Computed values

1. gaseous SbMe2(NEtMe), name: (ethylmethylamido)dimethylantimony: binary-encounter-Bethe (BEB) theory on Hartree-Fock orbitals with an ωB97M-V threshold (remark: not checked against measurements) electron-impact ionisation rate coefficient for Maxwellian electrons at kT = 2 eV 9.5e-16 m³/s, electron-impact ionisation rate coefficient for Maxwellian electrons at kT = 3 eV 5.9e-15 m³/s, electron-impact ionisation rate coefficient for Maxwellian electrons at kT = 5 eV 3.2e-14 m³/s, electron-impact ionisation rate coefficient for Maxwellian electrons at kT = 10 eV 1.5e-13 m³/s
2. gaseous BS, name: boron monosulfide: binary-encounter-Bethe (BEB) theory on G0W0 levels//ωB97X-D3(BJ) (remark: not checked against measurements) electron-impact ionisation rate coefficient for Maxwellian electrons at kT = 2 eV 1.5e-16 m³/s, electron-impact ionisation rate coefficient for Maxwellian electrons at kT = 3 eV 1.4e-15 m³/s, electron-impact ionisation rate coefficient for Maxwellian electrons at kT = 5 eV 9.1e-15 m³/s, electron-impact ionisation rate coefficient for Maxwellian electrons at kT = 10 eV 4.5e-14 m³/s
3. gaseous TiF2(NMe2)2, name: bis(dimethylamido)difluorotitanium: binary-encounter-Bethe (BEB) theory on G0W0 levels//ωB97X-D3(BJ) (remark: not checked against measurements) electron-impact ionisation rate coefficient for Maxwellian electrons at kT = 2 eV 4.9e-16 m³/s, electron-impact ionisation rate coefficient for Maxwellian electrons at kT = 3 eV 3.8e-15 m³/s, electron-impact ionisation rate coefficient for Maxwellian electrons at kT = 5 eV 2.5e-14 m³/s, electron-impact ionisation rate coefficient for Maxwellian electrons at kT = 10 eV 1.4e-13 m³/s
4. gaseous CHClI, name: chloroiodomethyl radical: binary-encounter-Bethe (BEB) theory on G0W0 levels//ωB97X-D3(BJ) (remark: not checked against measurements) electron-impact ionisation rate coefficient for Maxwellian electrons at kT = 2 eV 4.9e-16 m³/s, electron-impact ionisation rate coefficient for Maxwellian electrons at kT = 3 eV 3.5e-15 m³/s, electron-impact ionisation rate coefficient for Maxwellian electrons at kT = 5 eV 2e-14 m³/s, electron-impact ionisation rate coefficient for Maxwellian electrons at kT = 10 eV 9.2e-14 m³/s
5. gaseous Hf(NMe2)3(OH), name: tris(dimethylamido)(hydroxo)hafnium: binary-encounter-Bethe (BEB) theory on G0W0 levels//ωB97X-D3(BJ) (remark: not checked against measurements) electron-impact ionisation rate coefficient for Maxwellian electrons at kT = 2 eV 1.4e-15 m³/s, electron-impact ionisation rate coefficient for Maxwellian electrons at kT = 3 eV 9e-15 m³/s, electron-impact ionisation rate coefficient for Maxwellian electrons at kT = 5 eV 5.1e-14 m³/s, electron-impact ionisation rate coefficient for Maxwellian electrons at kT = 10 eV 2.4e-13 m³/s
6. gaseous SeH(SMe), name: hydrido(methanethiolato)selenium: binary-encounter-Bethe (BEB) theory on G0W0 levels//ωB97X-D3(BJ) (remark: not checked against measurements) electron-impact ionisation rate coefficient for Maxwellian electrons at kT = 2 eV 5.6e-16 m³/s, electron-impact ionisation rate coefficient for Maxwellian electrons at kT = 3 eV 3.9e-15 m³/s, electron-impact ionisation rate coefficient for Maxwellian electrons at kT = 5 eV 2.2e-14 m³/s, electron-impact ionisation rate coefficient for Maxwellian electrons at kT = 10 eV 9.9e-14 m³/s
7. gaseous Al(CH2Ph)Cl2, name: (benzyl)dichloroaluminium: binary-encounter-Bethe (BEB) theory on G0W0 levels//ωB97X-D3(BJ) (remark: not checked against measurements) electron-impact ionisation rate coefficient for Maxwellian electrons at kT = 2 eV 7.3e-16 m³/s, electron-impact ionisation rate coefficient for Maxwellian electrons at kT = 3 eV 5.8e-15 m³/s, electron-impact ionisation rate coefficient for Maxwellian electrons at kT = 5 eV 3.7e-14 m³/s, electron-impact ionisation rate coefficient for Maxwellian electrons at kT = 10 eV 1.9e-13 m³/s
8. gaseous GaH(NMe3), name: hydrido(trimethylamine)gallium: binary-encounter-Bethe (BEB) theory on G0W0 levels//ωB97X-D3(BJ) (remark: not checked against measurements) electron-impact ionisation rate coefficient for Maxwellian electrons at kT = 2 eV 1.3e-15 m³/s, electron-impact ionisation rate coefficient for Maxwellian electrons at kT = 3 eV 6.6e-15 m³/s, electron-impact ionisation rate coefficient for Maxwellian electrons at kT = 5 eV 3e-14 m³/s, electron-impact ionisation rate coefficient for Maxwellian electrons at kT = 10 eV 1.3e-13 m³/s
9. gaseous P(SiMe3)Cl2, name: dichloro(trimethylsilyl)phosphine: binary-encounter-Bethe (BEB) theory on G0W0 levels//ωB97X-D3(BJ) (remark: not checked against measurements) electron-impact ionisation rate coefficient for Maxwellian electrons at kT = 2 eV 6.3e-16 m³/s, electron-impact ionisation rate coefficient for Maxwellian electrons at kT = 3 eV 5.1e-15 m³/s, electron-impact ionisation rate coefficient for Maxwellian electrons at kT = 5 eV 3.4e-14 m³/s, electron-impact ionisation rate coefficient for Maxwellian electrons at kT = 10 eV 1.7e-13 m³/s
10. gaseous SiCl3(iPr-amd), name: trichloro(N,N'-diisopropylacetamidinato)silane: binary-encounter-Bethe (BEB) theory on Hartree-Fock orbitals with an ωB97M-V threshold (remark: not checked against measurements) electron-impact ionisation rate coefficient for Maxwellian electrons at kT = 2 eV 6e-16 m³/s, electron-impact ionisation rate coefficient for Maxwellian electrons at kT = 3 eV 5.4e-15 m³/s, electron-impact ionisation rate coefficient for Maxwellian electrons at kT = 5 eV 3.9e-14 m³/s, electron-impact ionisation rate coefficient for Maxwellian electrons at kT = 10 eV 2.2e-13 m³/s
11. gaseous TeCl3, name: tellurium trichloride: binary-encounter-Bethe (BEB) theory on G0W0 levels//ωB97X-D3(BJ) (remark: not checked against measurements) electron-impact ionisation rate coefficient for Maxwellian electrons at kT = 2 eV 4.1e-16 m³/s, electron-impact ionisation rate coefficient for Maxwellian electrons at kT = 3 eV 3.5e-15 m³/s, electron-impact ionisation rate coefficient for Maxwellian electrons at kT = 5 eV 2.3e-14 m³/s, electron-impact ionisation rate coefficient for Maxwellian electrons at kT = 10 eV 1.2e-13 m³/s
12. gaseous SnCl(NH2)3, name: triamidochlorotin: binary-encounter-Bethe (BEB) theory on Hartree-Fock orbitals with an ωB97M-V threshold (remark: not checked against measurements) electron-impact ionisation rate coefficient for Maxwellian electrons at kT = 2 eV 3.8e-16 m³/s, electron-impact ionisation rate coefficient for Maxwellian electrons at kT = 5 eV 2e-14 m³/s
13. gaseous Rh(allyl)(CO)2, name: (allyl)dicarbonylrhodium: binary-encounter-Bethe (BEB) theory on Hartree-Fock orbitals with an ωB97M-V threshold (remark: not checked against measurements) electron-impact ionisation rate coefficient for Maxwellian electrons at kT = 2 eV 6e-16 m³/s, electron-impact ionisation rate coefficient for Maxwellian electrons at kT = 3 eV 4e-15 m³/s, electron-impact ionisation rate coefficient for Maxwellian electrons at kT = 5 eV 2.3e-14 m³/s
14. gaseous Pt(OH)(Me-amd), name: (N,N'-dimethylacetamidinato)(hydroxo)platinum: binary-encounter-Bethe (BEB) theory on Hartree-Fock orbitals with an ωB97M-V threshold (remark: not checked against measurements) electron-impact ionisation rate coefficient for Maxwellian electrons at kT = 2 eV 7.1e-16 m³/s, electron-impact ionisation rate coefficient for Maxwellian electrons at kT = 3 eV 4.8e-15 m³/s, electron-impact ionisation rate coefficient for Maxwellian electrons at kT = 5 eV 2.8e-14 m³/s, electron-impact ionisation rate coefficient for Maxwellian electrons at kT = 10 eV 1.4e-13 m³/s
15. gaseous SiCl2I, name: dichloroiodosilyl radical: binary-encounter-Bethe (BEB) theory on G0W0 levels//ωB97X-D3(BJ) (remark: not checked against measurements) electron-impact ionisation rate coefficient for Maxwellian electrons at kT = 2 eV 5.2e-16 m³/s, electron-impact ionisation rate coefficient for Maxwellian electrons at kT = 3 eV 4.1e-15 m³/s, electron-impact ionisation rate coefficient for Maxwellian electrons at kT = 5 eV 2.5e-14 m³/s, electron-impact ionisation rate coefficient for Maxwellian electrons at kT = 10 eV 1.2e-13 m³/s
16. gaseous BiF, name: bismuth monofluoride: binary-encounter-Bethe (BEB) theory on G0W0 levels//ωB97X-D3(BJ) (remark: not checked against measurements) electron-impact ionisation rate coefficient for Maxwellian electrons at kT = 2 eV 4.2e-16 m³/s, electron-impact ionisation rate coefficient for Maxwellian electrons at kT = 3 eV 2.5e-15 m³/s, electron-impact ionisation rate coefficient for Maxwellian electrons at kT = 5 eV 1.2e-14 m³/s, electron-impact ionisation rate coefficient for Maxwellian electrons at kT = 10 eV 5.1e-14 m³/s
17. gaseous SiBr4, name: silicon tetrabromide: binary-encounter-Bethe (BEB) theory on G0W0 levels//ωB97X-D3(BJ) (remark: not checked against measurements) electron-impact ionisation rate coefficient for Maxwellian electrons at kT = 2 eV 5e-16 m³/s, electron-impact ionisation rate coefficient for Maxwellian electrons at kT = 3 eV 4.6e-15 m³/s, electron-impact ionisation rate coefficient for Maxwellian electrons at kT = 5 eV 3e-14 m³/s, electron-impact ionisation rate coefficient for Maxwellian electrons at kT = 10 eV 1.5e-13 m³/s
18. gaseous Hf(NH2)3, name: triamidohafnium: binary-encounter-Bethe (BEB) theory on G0W0 levels//ωB97X-D3(BJ) (remark: not checked against measurements) electron-impact ionisation rate coefficient for Maxwellian electrons at kT = 2 eV 1.9e-15 m³/s, electron-impact ionisation rate coefficient for Maxwellian electrons at kT = 3 eV 8.2e-15 m³/s, electron-impact ionisation rate coefficient for Maxwellian electrons at kT = 5 eV 3.4e-14 m³/s, electron-impact ionisation rate coefficient for Maxwellian electrons at kT = 10 eV 1.3e-13 m³/s